Calculated properties

Within DD-RSH-CAM, the Liᵢ defect in stibnite antimony trisulfide [Pnma, No. 62] is found to have a Li–S nearest-neighbour bond length for charge +1 of 2.35 Å.